Calculated properties

bare NiSi(010), in the setting Pnma, whose b is the shortest axis, reaction C4H9S* → C4H9* + S* at a full inhibitor layer of butanethiol (bound by BuSH → C4H9S* + H*; 4.4 per nm²), 1.13 nm² cell | r2SCAN+rVV10 (remark: the slab has a lower form) | dTS(S–C) of the bond cleaved in the reaction: 2.45 Å | lower limit of the transition-state imaginary frequency: 220 cm⁻¹